Ba2Pd3SiZn4 [#21] | PBEsol | E_f: -0.41 eV per atom
In5As2P2Sb [#1], P1 configuration, 44% heteroatomic pairs | MACE-MPA-0 (machine-learned potential) | E_f: -0.20 eV per atom
Y2TiHf3Ir6 [#71] | PBEsol | E_f: -0.81 eV per atom
Ta2Ir [#139] | PET-OMat-S (machine-learned potential) | E_f: -0.36 eV per atom
manganese monogermanide (MnGe) [#198] | HSE06 (remark: doubtful: it includes the strain energy of another functional's geometry) | E_f: 0.27 eV per atom
ZrSnSe2Te2 [#10] | HSE06 (remark: doubtful: it includes the strain energy of another functional's geometry) | E_f: -0.74 eV per atom
Mg2SOCl2 [#5] | r²SCAN+D3(BJ) | E_f: -1.78 eV per atom
HfZrSnS6 [#156] | TPSS (remark: doubtful: it includes the strain energy of another functional's geometry) | E_f: -0.91 eV per atom